DFT results

Formula & Space group & System & Method & Remark & Result \\
\hline
Rb2AuCuSe2 & C2/m & on the lattice of Cs2AuCuSe2 & r2SCAN+D3(BJ)-ATM & - & static dielectric constant 8.6 \\
orthorhombic SnS$_{2}$ & Pnnm & - & vdW-DF2 & - & volume 29.3 Å³/atom \\
Ga3AlN3P & R3m & - & PBEsol & without LO-TO splitting & highest zone-center phonon frequency 587 cm-1 \\
trigonal Na$_{2}$PdF$_{6}$ & P$\bar{3}$m1 & - & r2SCAN & - & lowest optical phonon at the zone centre (negative if imaginary) -116.9 cm⁻¹; mean electronic relative permittivity 2.528; long-wavelength refractive index (mean over directions) 1.590; birefringence (extraordinary less ordinary index) -0.088 \\
tetragonal TiRhPtIn & I$\bar{4}$m2 & same cell size and shape as ScRhPtIn & vdW-DF-cx & - & density of states within about 0.2 eV of the Fermi level 0.894 states/eV per atom; mean Fermi velocity 1.913 10⁵ m/s \\
B2 CoAl & - & [110]–[001] shear strain: +2.4% & PBEsol+DMFT & - & largest lasting moment of a d shell in the paramagnet 0.145 μB; largest instantaneous moment of a d shell 1.313 μB; mass enhancement of the quasiparticles 1.379 \\
trigonal Mg$_{3}$Cd$_{3}$S$_{4}$Te$_{2}$ & P3m1 & - & MS0 & - & formation energy -0.90 eV/atom \\
cubic PdAlSn & F$\bar{4}$3m & - & PET-OMat-S (machine-learned potential) & - & volume 20.2 Å³/atom \\